cubic MgScIrNi [F-43m] | DFT-PBEsol | formation energy: -0.53 eV per atom
tetragonal BaSr3Zn2 [P4mm] | PBEsol+D3(BJ) | formation energy: -0.11 eV per atom
rhombohedral In5B2AsSb6 [R3m] | DFT-PBEsol | formation energy: 0.23 eV per atom
rhombohedral Na4HgSb2 [R-3m] | DFT-PBEsol | formation energy: -0.34 eV per atom
trigonal Ga5AlN4As2 [P3m1] | DFT (LDA) (remark: doubtful: it includes the strain energy of another functional's geometry) | formation energy: -0.38 eV per atom
In4AlN2Sb3 [R3m] | MS0 | formation energy: 0.17 eV per atom
Heusler NbCo2Sn | MS2 (remark: doubtful: it includes the strain energy of another functional's geometry) | formation energy: -0.33 eV per atom
tetragonal SrIr2As2 [I4/mmm] | rev-vdW-DF2 | formation energy: -0.48 eV per atom
trigonal Bi4Sb2S3 [P-3m1] | optB88-vdW | formation energy: -0.16 eV per atom
In2CuGa3O6 [C2/m] | DFT-r2SCAN | formation energy: -1.51 eV per atom
orthorhombic MgZn3O4 [Cmmm] | DFT-HSE06 (remark: doubtful: it includes the strain energy of another functional's geometry) | formation energy: -1.78 eV per atom
orthorhombic Ca2Ni4B4ON [Cmmm] | DFT (LDA) (remark: doubtful: it includes the strain energy of another functional's geometry) | formation energy: -0.95 eV per atom
BaLaNi2As2 [P-3m1] | DFT-HSE06 | formation energy: -1.04 eV per atom
cubic Cs2NaWF6 [Fm-3m] | r2SCAN+D3(BJ)+SOC | formation energy: -2.64 eV per atom
orthorhombic MgO2 [Cmcm] | DFT-HSE06 | formation energy: -1.46 eV per atom; vs lab value: MgO2 (Pa-3): formation enthalpy -148.9 kcal/mol (298 K)
tetragonal TiPtPd2 [P4/mmm] | mBEEF | formation energy: -0.84 eV per atom